Calculated properties

r2SCAN+rVV10 run on bare TiN(100) surface, reaction RuCp2 → C10H9Ru* + H* (by C-H scission, on the surface's metal atoms; RuCp2 = bis(cyclopentadienyl)ruthenium) at a full inhibitor layer of aniline (bound by aniline → C6H6N* + ½ H2; 4.5 per nm²), less one molecule per cell,, supercell area of 1.78 nm² (remark: not checked against measurements; an unconfirmed saddle) finished: transition-state level, with the zero of energy at the separated reactants = -0.09 eV, ETS − EIS, with the adsorbed state as initial state (IS) = 1.27 eV, increase in TS energy caused by the inhibitor, relative to the uninhibited surface, each at its best site = -0.83 eV
optB88-vdW//r2SCAN+rVV10 run on a-SiO2 with a surface OH coverage of 4.1 per nm², reaction [C5H13O2Si]* + Mo(PhEt)2 → [C5H13O2Si]Mo(PhEt)* + PhEt (Mo(PhEt)2 = bis(ethylbenzene)molybdenum) at a full inhibitor layer of trimethoxy(propyl)silane (bound by Si(nPr)(OMe)3 + H* → SiC5H13O2* + CH4O; 2.8 per nm²), supercell area of 1.45 nm² (remark: not checked against measurements; from a constrained structure, not a true saddle; one patch of a glass that a learned potential made; the slab has a lower form) finished: transition-state level, with the zero of energy at the separated reactants = 1.79 eV, ETS − EIS, with the adsorbed state as initial state (IS) = 2.75 eV
optB88-vdW//r2SCAN+rVV10 run on a-Al2O3 with a surface OH coverage of 7.2 per nm², reaction O-H* + MoCl5 → O-MoCl4* + HCl at a full inhibitor layer of acetic acid (bound by AcOH + OH* → C2H3O2* + H2O; 5.4 per nm²), less one molecule per cell,, supercell area of 1.11 nm² (remark: not checked against measurements; a surface atom is drawn up, over an unknown barrier; one patch of a glass that a learned potential made; the reference layer relaxed to a lower form; the slab has a lower form; the top may be a constrained point on the way into the layer) finished: transition-state level, with the zero of energy at the separated reactants = 1.14 eV, increase in TS energy caused by the inhibitor, relative to the uninhibited surface, each at its best site = 2.37 eV
optB88-vdW//r2SCAN+rVV10 run on clean W(110) surface, reaction [C4H10N]* + HfCp(NMe2)3 → NMe2* + [C4H10N]Hf(C5H5)(NMe2)2 (HfCp(NMe2)3 = (cyclopentadienyl)tris(dimethylamido)hafnium) at a full inhibitor layer of butylamine (bound by BuNH2 → C4H10N* + ½ H2; 6.1 per nm²), less one molecule per cell,, supercell area of 1.48 nm² (remark: not checked against measurements; from a constrained structure, not a true saddle) finished: transition-state level, with the zero of energy at the separated reactants = 7.46 eV, ETS − EIS, with the adsorbed state as initial state (IS) = 8.42 eV
optB88-vdW//r2SCAN+rVV10 run on a-HfO2 with a surface OH coverage of 6.7 per nm², reaction O-[C3H7Cl2Si]* + HfCp(NMe2)3 → O-Hf(C5H5)(NMe2)2* + [C3H7Cl2Si]NMe2 (HfCp(NMe2)3 = (cyclopentadienyl)tris(dimethylamido)hafnium) at a full inhibitor layer of trichloro(propyl)silane (bound by Si(nPr)Cl3 + H* → SiC3H7Cl2* + HCl; 2.5 per nm²), supercell area of 1.19 nm² (remark: not checked against measurements; from a constrained structure, not a true saddle; one patch of a glass that a learned potential made) finished: transition-state level, with the zero of energy at the separated reactants = 2.46 eV, ETS − EIS, with the adsorbed state as initial state (IS) = 3.54 eV
rev-vdW-DF2//r2SCAN+rVV10 run on clean Cu(111) surface, reaction [C4H9O3P]H* + Hf(MeCp)2Me(OMe) → [C4H9O3P]Hf(MeCp)2(OMe)* + CH4 (Hf(MeCp)2Me(OMe) = methoxo(methyl)bis(methylcyclopentadienyl)hafnium) at a full inhibitor layer of butylphosphonic acid (bound by BuPO3H2 → PC4H10O3* + ½ H2; 5.4 per nm²), supercell area of 1.48 nm² (remark: not checked against measurements; from a constrained structure, not a true saddle) finished: transition-state level, with the zero of energy at the separated reactants = 4.67 eV, ETS − EIS, with the adsorbed state as initial state (IS) = 5.17 eV
optB88-vdW//r2SCAN+rVV10 run on bare Ru(0001), reaction [S]* + HfCl4 → Cl* + [S]HfCl3* at a full inhibitor layer of benzenethiol (bound by PhSH → C6H5* + S* + ½ H2; 1.9 per nm²), 1.57 nm² cell (remark: not checked against measurements; an unconfirmed saddle) finished: transition-state level, with the zero of energy at the separated reactants = -0.42 eV, ETS − EIS, with the adsorbed state as initial state (IS) = 0.37 eV
r2SCAN+rVV10 run on amorphous TiO2 with 4.1 OH per nm², reaction O-H* + MoCl5 → O-MoCl4* + HCl at a full inhibitor layer of trimethoxy(propyl)silane (bound by Si(nPr)(OMe)3 + H* → SiC5H13O2* + CH4O; 2.0 per nm²), 1.46 nm² cell (remark: not checked against measurements; from a constrained structure, not a true saddle; one patch of a glass that a learned potential made) finished: transition-state level, with the zero of energy at the separated reactants = 0.07 eV, ETS − EIS, with the adsorbed state as initial state (IS) = 0.86 eV, increase in TS energy caused by the inhibitor, relative to the uninhibited surface, each at its best site = 1.05 eV
rev-vdW-DF2//r2SCAN+rVV10 run on clean Mo(110) surface, reaction [C2H5S]* + MoCl5 → Cl* + [C2H5S]MoCl4 at a full inhibitor layer of ethanethiol (bound by EtSH → C2H5S* + ½ H2; 5.9 per nm²), supercell area of 1.54 nm² (remark: not checked against measurements; from a constrained structure, not a true saddle; the products lie above the transition state; the top may be a constrained point on the way into the layer) finished: transition-state level, with the zero of energy at the separated reactants = -0.51 eV
HSE06-D3(BJ)//r2SCAN+rVV10 with a ωB97M-V cluster correction run on (10-10) surface of β-Si3N4 terminated by NH2 (4.5 nm⁻²) and NH (4.5 nm⁻²), etch step (*N)3Si(NH2) + HF(g) + HF(g) → (*N)2SiF(NH2) + *NH + HF(g) (HF breaking the Si-N back bond, with a second HF as the proton's relay), in-plane cell area of 1.32 nm² (remark: r2SCAN+rVV10 missed its lab check on barriers; a higher saddle may lie on the way; a lower path may exist; the saddle covers only a later part of the step) finished: transition-state energy minus the sum of the isolated reactant energies = 0.26 eV